DFT results

## Al(TeO3)F in P2_1/c, No. 14
DFT-r2SCAN results
mean electron effective mass: 2.00 m_e

## KCuScSe3 in P2_1/m, No. 11
r2SCAN+rVV10 results
reflectance (450 nm): 23 %
reflectance (550 nm): 17 %
reflectance (633 nm): 16 %
reflectance (650 nm): 15 %

## Ba2Cu5F14 in C2/c, No. 15
DFT-r2SCAN results
electron density of states mass: 17 m_e
effective density of conduction states at 300 K: 1.7e+21 per cm³
distance to the next conduction band of its spin: 0.22 eV
hole mass: 37 m_e
hole density of states mass: 14 m_e
effective density of valence states at 300 K: 1.3e+21 per cm³

## Rb3Mg2Cl7 in I4/mmm
DFT-HSE06 results
computed band gap: 6.16 eV